Task: estimate the PBEsol result for P substituting for Cu at the (211) twin boundary in θ-CuAl2 (boundary loaded with 1.36 solute atoms per nm²) (remark: not checked against measurements; may include another fault beside the boundary).
Answer: minimum E_seg with respect to an equivalent bulk CuAl₂ site (negative if bound) -0.20 eV